Simulation summary

[rev-vdW-DF2] cyclo-CCCHCHCHCH adsorption structure on Ir(100): shortest bond from adsorbate C to surface Ir = 2.03 Å, longest C-C bond length within the adsorbate = 1.45 Å